First-principles data

| compound | case | theory | remark | log10 of the per-bond transition state theory rate in s⁻¹ at 80 °C in 1 M etchant |
|---|---|---|---|---|
| the aqueous cleavage of the Ge-Si bond of Ge(SiH3)(OH)2-SiH3 (a cluster model of SiGe) by HF | no further explicit waters, etchant at 1 mol/L, direct path with no adduct | ωB97M-V/C-PCM//B3LYP-D4 | this method missed its lab check; the change with temperature is unreliable; ωB97M-V's barriers for Ge and SiGe are far above those from measured etch rates | -14.1 |